DFT results

| formula | space group | method | volume [Å³/atom] |
|---|---|---|---|
| hexagonal Os₇Cr₂C | P6̄m2, No. 187 | r²SCAN | 12.7 |
| Co2Al2GeO8 | C2/m | r2SCAN+U | 9.8 |